First-principles data

With DD-RSH-CAM, we obtain for manganese at an interstitial site (Mn_{i}) in t-HfO2 (remark: this charge state isn't settled) a nearest-neighbor Mn-O distance (charge state -1) of 2.15 Å and a nearest-neighbor Mn-O distance (charge state -2) of 2.12 Å.
Calculations on manganese incorporated on the titanium sublattice (MnTi) in tetragonal PbTiO3 [#99] with r2SCAN yield a nearest-neighbor Mn-O distance (charge state 0) of 1.74 Å, an off-centre displacement of the Mn atom at charge 0 of 0.14 Å, a nearest-neighbor Mn-O distance (charge state -2) of 2.01 Å and an off-centre displacement of the Mn atom at charge -2 of 0.14 Å.